Computed values

Compound; System; Method; Remark; Transition-state Mo–O distance (reacting atoms) [Å]; Transition-state Mo–C distance (reacting atoms) [Å]
a-Al₂O₃ with a surface OH coverage of 7.2 per nm²; "reaction [C2H5O]* + Mo(CO)6 → [C2H5O]Mo(CO)5* + CO at a full inhibitor layer of ethanol (bound by EtOH + OH* → C2H5O* + H2O; 5.4 per nm²), 1.11 nm² periodic slab model"; r²SCAN+rVV10; "one patch of a glass that a learned potential made; the slab has a lower form"; 2.84; 4.68